DFT results

formula, space group, method, lowest ω_opt(Γ) (< 0 if imaginary) [cm-1]
intermetallic HfZr, P-6m2, PBE, 77.30